First-principles data

formula	system	method	Seebeck coefficient at 900 K and a carrier concentration of 1e+18 cm⁻³ [μV K⁻¹]	Seebeck coefficient at 900 K and a carrier concentration of 1e+19 cm⁻³ [μV K⁻¹]	Seebeck coefficient at 900 K and a carrier concentration of 1e+20 cm⁻³ [μV K⁻¹]
brownmillerite barium indate	electron carriers	r2SCAN with spin–orbit coupling	-476	-281	-114